At the PET-OMat-S (machine-learned potential) level, tetragonal CGe3 (space group P-4m2, #115) shows a formation energy of 0.51 eV/atom.

According to r2SCAN+D3(BJ), a two-dimensional crystal of Mg2SSe6Sn (remark: doubtful: it includes the strain energy of another functional's geometry) has a formation energy of -0.49 eV/atom.